First-principles data

When cubic BN (F-43m) with O/(O+N) = 3.12% (2.7×10²¹ cm⁻³) (periodic dopants in the neutral charge state, lattice vectors of the r2SCAN-relaxed undoped host, spin-orbit effects omitted) is calculated with r²SCAN (remark: not checked against measurements), the free-electron count per dopant is 1. When cubic ZnS (F-43m) with Cl on 1.56% of the S sites (4.0×10²⁰ cm⁻³) (periodic array of neutral dopants, at the undoped r2SCAN lattice, no spin-orbit coupling) is calculated with LAK on r2SCAN geometries (remark: not checked against measurements), the free-electron count per dopant is 1. We ran LAK on r2SCAN geometries on SrTiO₃ in the cubic Pm-3m structure with 3.7% of the Sr atoms replaced by La (6.2×10²⁰ cm⁻³) (periodic dopants in the neutral charge state, lattice vectors of the r2SCAN-relaxed undoped host, spin-orbit effects omitted) (remark: not checked against measurements; forms that distort the whole host were lower) and found that its free-electron count per dopant is 1. We ran LAK on r2SCAN geometries on InGaZnO4 (R3m) with Ti on 4% of the In sites (4.9×10²⁰ cm⁻³) (crystal with Ga and Zn in separate layers, periodic array of neutral dopants, at the undoped r2SCAN lattice, no spin-orbit coupling) (remark: not checked against measurements; one dopant per cell can't show mixed charge states) and found that its free-electron count per dopant is 1.